Simulation summary

With DFT (PBEsol), we obtain for the F$_{\mathrm{i}}$ defect in NiSi$_{2}$ in Fm$\bar{3}$m (in the lowest-energy configuration along its migration path) (remark: not checked against measurements) an isotropic principal value of the elastic dipole (positive if it expands the crystal) of 5.3 eV.

Calculations on the Nb$_{\mathrm{Si}}$ defect in zinc-blende SiC (lowest-energy configuration for each charge state) with DD-r2SCAN (remark: not checked against measurements) yield an isotropic principal value of the elastic dipole (positive if it expands the crystal) (charge +1, Fermi level at the valence band top) of 10.6 eV.

Calculations on interstitial Al in diamond cubic Si in Fd-3m (in its lowest form at each charge) with DD-r2SCAN yield an isotropic principal value of the elastic dipole (positive if it expands the crystal) (charge +1, Fermi level at the valence band top) of 7.4 eV.

With hybrid DFT (HSE06), we obtain for the N$_{\mathrm{P}}$ defect in cubic GaP (lowest-energy configuration for each charge state) (remark: not checked against measurements) an isotropic principal value of the elastic dipole (positive if it expands the crystal) (charge 0) of -12.4 eV.

Calculations on the Ga$_{\mathrm{i}}$ defect in periclase (MgO) (in the lowest-energy configuration along its migration path) with DFT (PBEsol) (remark: a rival form or path lies close; not checked against measurements) yield an isotropic principal value of the elastic dipole (positive if it expands the crystal) (charge +3, Fermi level at the valence band top) of 30.9 eV.

Calculations on the Ir$_{\mathrm{Au}}$ defect in face-centered cubic Au with RPBE (remark: the same calculation in PBEsol missed its lab check) yield an isotropic principal value of the elastic dipole (positive if it expands the crystal) of -3.3 eV.

Calculations on the Mg$_{\mathrm{Cu}}$ defect in fcc Cu with RPBE (remark: the same calculation in PBEsol missed its lab check) yield an isotropic principal value of the elastic dipole (positive if it expands the crystal) of 4.6 eV.

Calculations on P on Mo's site in Mo in Im-3m with DFT (PBEsol) (remark: this method missed its lab check) yield an isotropic principal value of the elastic dipole (positive if it expands the crystal) of -7.8 eV.

With RPBE, we obtain for the Vac$_{\mathrm{Nb}}$ defect in bcc Nb (remark: the same calculation in PBEsol missed its lab check) an isotropic principal value of the elastic dipole (positive if it expands the crystal) of -8.2 eV.

Calculations on the Co$_{\mathrm{i}}$ defect in zinc-blende Si$_{0.5}$Ge$_{0.5}$ (ordered alloy, at the energy minimum of the migration path) with DFT (PBEsol) (remark: a rival form or path lies close; not checked against measurements) yield an isotropic principal value of the elastic dipole (positive if it expands the crystal) (charge +1, Fermi level at the valence band top) of 1.2 eV.

Calculations on the Ga$_{\mathrm{Ir}}$ defect in face-centered cubic Ir with DFT (PBEsol) (remark: this method missed its lab check) yield an isotropic principal value of the elastic dipole (positive if it expands the crystal) of 0.0 eV.

Calculations on the H$_{\mathrm{i}}$ defect in alpha-CaF$_{2}$ (lowest-energy configuration for each charge state) with DD-r2SCAN (remark: not checked against measurements) yield an isotropic principal value of the elastic dipole (positive if it expands the crystal) (charge -1, Fermi level at the valence band top) of 4.7 eV.

With DFT (PBEsol), we obtain for the Co$_{\mathrm{Ni}}$ defect in fcc Ni (remark: the same calculation in RPBE missed its lab check) an isotropic principal value of the elastic dipole (positive if it expands the crystal) of 0.0 eV.

With RPBE, we obtain for the Sb$_{\mathrm{Ag}}$ defect in fcc Ag (remark: the same calculation in PBEsol missed its lab check) an isotropic principal value of the elastic dipole (positive if it expands the crystal) of 3.4 eV.

Calculations on the Mo$_{\mathrm{Ta}}$ defect in rock-salt TaC with RPBE (remark: not checked against measurements) yield an isotropic principal value of the elastic dipole (positive if it expands the crystal) of -2.8 eV.

Calculations on the Ta$_{\mathrm{Al}}$ defect in B2 AlRu in Pm$\bar{3}$m with DFT (r2SCAN) (remark: not checked against measurements) yield an isotropic principal value of the elastic dipole (positive if it expands the crystal) of 7.2 eV.